DFT-r2SCAN predicts that SnTaTi6 (Amm2, no. 38) has a Drude plasma frequency of 2.46 eV, a square root of the mean-square Fermi velocity of 2.00 ×10⁵ m/s, a bulk resistivity × electron mean free path of 17.5 ×10⁻¹⁶ Ω m², a lowest Drude plasma frequency of 2.06 eV, a largest principal plasma frequency of 2.78 eV and a resistivity scaling figure of merit ρλ for the best axis of 12.4 ×10⁻¹⁶ Ω m².
r2SCAN+rVV10 gives RuNaCs2Cl6 (P-3m1, no. 164) a n(Cs 5p) per atom summed over filled states of 6.0, a normalized first moment of the occupied Cs 5p projected density of states about the VBM of -7.62 eV, a n(Ru 4d) per atom summed over filled states of 6.6, a normalized first moment of the occupied Ru 4d projected density of states about the VBM of -2.35 eV, a n(Cl 3p) per atom summed over filled states of 5.5 and a normalized first moment of the occupied Cl 3p projected density of states about the VBM of -3.12 eV.
r2SCAN+rVV10 shifted to the HSE06 gap gives GeF4 (I-43m, no. 217) a n_∞ of 1.39, a high-frequency dielectric constant of 1.93, an index of refraction at 589 nm of 1.40, a V-number of 88, a direct-transition absorption onset at α = 1 × 10⁴ cm⁻¹ of 8.26 eV and a calculated E_onset − E_g of 0.31 eV.
r2SCAN+U+rVV10 gives HgCuKCl5 (C2/c, no. 15) a mean atomic volume of 26 A^3/atom.
DFT-r2SCAN predicts that Fe2Ge3 (Pcca, no. 54) has a n(Fe 3d) per atom summed over filled states of 7.0, a normalized first moment of the occupied Fe 3d projected density of states about the VBM of -2.12 eV, a n(Ge 4s) per atom summed over filled states of 1.5, a normalized first moment of the occupied Ge 4s projected density of states about the VBM of -8.58 eV, a n(Ge 4p) per atom summed over filled states of 2.7 and a normalized first moment of the occupied Ge 4p projected density of states about the VBM of -3.89 eV.
r2SCAN+rVV10 predicts that CaLaN (P3m1) has a mean atomic volume of 28 A^3/atom.
r2SCAN shifted to the HSE06 gap gives PtRbAtO6 (P312, no. 149) a calculated E_onset − E_g of 0.21 eV, a direct-transition absorption onset at α = 10 × 10⁴ cm⁻¹ of 2.32 eV, an α at 589 nm (direct transitions only) of 0.00 per μm and an ideal solar cell efficiency for a 0.5 μm thick absorber with direct absorption only of 14.0 %.
r2SCAN+rVV10 shifted to the HSE06 gap gives C10H16Ag2Br4N4 (P21/c, no. 14) a n (λ = 589 nm, E at 22° to c) of 1.76, a refractive index along the b axis at 589 nm of 1.85 and a refractive index at 589 nm in a direction 36° from the a axis of 1.87.
r2SCAN+rVV10 gives SrAs (P-62m, no. 189) an effective hole mass parallel to the ab plane of 0.81 m_e and a m_h* along c of 0.45 m_e.
r2SCAN+rVV10 gives ErHoNCl3 (C2/m, no. 12) (remark: 4f levels left out) a calculated band gap E_g of 2.3 eV.
DFT-r2SCAN gives Cu3RhO6 (R3) a m_n* parallel to the (001) plane of 1.6 m_e and an electron effective mass along the c axis of 3.3 m_e.
r2SCAN+rVV10 predicts that AuTlH2Cl8 (P-1, no. 2) has a band-gap shift per unit pressure of -123 meV/GPa, a calculated ∂E_g/∂(ln V) of 1.22 eV, a calculated dE_g^dir/d ln V of 1.27 eV and a bulk modulus of 10.0 GPa.